Calculated properties

r2SCAN-L gives ordered Ga₁.₅Al₀.₅NAs in No. 8 a calculated bandgap of 0.00 eV.